Simulation summary

rev-vdW-DF2 gives Au_5/Si(100)-p(2×2), clean, asymmetric dimers (lowest-energy structure found, unreacted with the surface) (remark: the same calculation in r2SCAN+rVV10 missed its lab check) an energy per atom relative to the bulk metal of -0.08 eV and a binding energy per atom against free atoms (positive if bound) of 3.45 eV.